First-principles data

| crystal | space group | case | method | remark | result |
|---|---|---|---|---|---|
| the gas-phase reaction HfF(NMe2)3 → HfF(NMe2)2 + NMe2 | - | - | ωB97M-V//PBE0-D3(BJ) | not checked against measurements | bond dissociation enthalpy at 298 K 391.6 kJ mol⁻¹; Gibbs energy change on reaction at 298 K and 1 bar 334 kJ mol⁻¹; Gibbs energy change on reaction at 500 K and 1 bar 295 kJ mol⁻¹; Gibbs energy change on reaction at 700 K and 1 bar 256 kJ mol⁻¹ |
| monoclinic HfO2 | P21/c | Cr at the Hf position, charge -2, spin 2, about C1 symmetry, nucleus: O with 3 Hf at 2.05 to 2.13 Å, 3.31 Å from the atom with the most spin | PBEsol on HSE06 geometries | - | ¹⁷O A_iso -1.51 MHz; uniaxial hyperfine constant b of the oxygen-17 nucleus (A∥ = a + 2b) -0.55 MHz; N↑ − N↓ in the atom's Voronoi cell 0.018 electrons |
| an isolated pair of neutral Si and Au atoms | - | lowest electronic state found, relative to the separate atoms | scalar-relativistic LDA | not checked against measurements | two-body interaction energy at 1.2 Å separation 46.70 eV; two-body interaction energy at 1.3 Å separation 28.01 eV; two-body interaction energy at 1.4 Å separation 16.08 eV; two-body interaction energy at 1.5 Å separation 8.360 eV; two-body interaction energy at 1.6 Å separation 3.362 eV; two-body interaction energy at 1.8 Å separation -1.854 eV |
| PF5 adsorbed on α-cristobalite SiO2(101) with 4.9 single silanols per nm² | - | coverage 0.61 per nm², intact | RPBE-D3//r2SCAN+rVV10 | the same calculation in r2SCAN+rVV10 missed its lab check; at best metastable, as a reacted form is lower in r2SCAN+rVV10 | binding energy to the surface (negative if bound) -0.27 eV |
| amorphous Al2O3 with 7.2 OH/nm² | - | reaction O-H* + MoO2Cl2 → O-MoO2Cl* + HCl at a full inhibitor layer of iodoethane (bound by EtI + H* → C2H5* + HI; 4.5 per nm²), supercell area of 1.11 nm² | rev-vdW-DF2//r2SCAN+rVV10 | not checked against measurements; a higher saddle may lie on the way; an unconfirmed saddle; one patch of a glass that a learned potential made; the slab has a lower form | apparent activation energy relative to the separated reactants -0.28 eV; Ea from the adsorbed state 0.50 eV |
| bare Mo(110) | - | tricarbonyl(trimethylenemethane)ruthenium adsorbed on a full inhibitor layer of aniline (bound by aniline → C6H6N* + ½ H2; 2.6 per nm²), less one molecule per cell,, 1.54 nm² cell | optB88-vdW//r2SCAN+rVV10 | not checked against measurements; the adsorbed molecule has taken so much charge that it has all but reacted | molecular adsorption energy (negative if bound) -4.54 eV |
| H⁺ release from aqueous [Cu(C5H7O2)(H2O)4]⁺ with elimination of H2O to form dissolved [Cu(C5H7O2)(OH)(H2O)2] | - | ligand, in any protonation state: acetylacetonate | LC-ωPBE-D3(BJ)/SMD//B3LYP-D4 with no outer waters and a literature proton hydration energy | the same calculation in ωB97M-V/SMD missed its lab check; the method's mean absolute error on like measurements is 4.1 log units | acid dissociation exponent at 25 °C 9.0 |
| bare copper(111) | - | tetrakis(tert-butoxo)hafnium adsorbed on a full inhibitor layer of 3-hexyne (bound by hexyne → C6H9* + ½ H2; 2.7 per nm²), less one molecule per cell,, at a gas pressure of 10 Pa, in a 1.48 nm² simulation cell | transition-state theory on optB88-vdW//r2SCAN+rVV10 | not checked against measurements; with estimated vibrations | log10 θeq of the intact molecule at 250 °C, neglecting reactions -4.7 |